formula  case  theory  remark  result
gaseous BHF2  name: difluoroborane  G0W0@ωB97X-D3(BJ)//ωB97X-D3(BJ)  not checked against measurements  binding energy of occupied level 6, counted from the highest, with levels of like energy grouped 20.7 eV; binding energy of occupied level 7, counted from the highest, with levels of like energy grouped 38.4 eV; binding energy of occupied level 8, counted from the highest, with levels of like energy grouped 39.2 eV
gaseous NH2OH  name: hydroxylamine  G0W0@ωB97X-D3(BJ)//ωB97X-D3(BJ)  not checked against measurements  binding energy of occupied level 6, counted from the highest, with levels of like energy grouped 26.4 eV; binding energy of occupied level 7, counted from the highest, with levels of like energy grouped 33.2 eV